* copper indium ditelluride in No. 6: rev-vdW-DF2 lowest zone-center optical phonon frequency (negative if imaginary) 18.57 1/cm
* LaIrGa5 intermetallic in No. 123: PET-OMat-S (machine-learned potential) lowest zone-center optical phonon frequency (negative if imaginary) 69.71 1/cm
* Nb8CuNi3Ga12 intermetallic in No. 166: PET-OMat-S (machine-learned potential) lowest zone-center optical phonon frequency (negative if imaginary) 90.67 1/cm
* K2TeBr4I2 in C2/m: DFT (PBEsol) lowest zone-center optical phonon frequency (negative if imaginary) 24.78 1/cm
* Mg4La2PtZn intermetallic in No. 38: DFT (PBEsol) lowest zone-center optical phonon frequency (negative if imaginary) 66.13 1/cm
* sodium indium hydride Na2InH5 in No. 123: DFT (PBEsol) lowest zone-center optical phonon frequency (negative if imaginary) -448.9 1/cm
* cadmium magnesium oxide CdMg3O4 in No. 25: DFT (PBEsol) lowest zone-center optical phonon frequency (negative if imaginary) 86.81 1/cm, ε∞ (isotropic average) 3.674, threshold energy for strong absorption (10 per micrometer) 2.997 eV, reflectance (589 nm) 13.19 %, refractive index at 589 nm 2.130, optical extinction coefficient at a wavelength of 589 nm 0.135
* Ru2PtAl3 intermetallic in No. 65: MACE-MPA-0 (machine-learned potential) lowest zone-center optical phonon frequency (negative if imaginary) 113.5 1/cm
* Cd4Sn2Se3Te3 in No. 8: PET-OMat-S (machine-learned potential) lowest zone-center optical phonon frequency (negative if imaginary) 14.28 1/cm
* AgCu6In intermetallic in No. 187: PET-OMat-S (machine-learned potential) lowest zone-center optical phonon frequency (negative if imaginary) 56.16 1/cm
* PdCo2Pt5Ni2 intermetallic in No. 10: DFT (r2SCAN) lowest zone-center optical phonon frequency (negative if imaginary) 48.74 1/cm
* calcium rhodium palladium germanide CaRhPdGe2 in No. 119: PET-OMat-S (machine-learned potential) lowest zone-center optical phonon frequency (negative if imaginary) 113.8 1/cm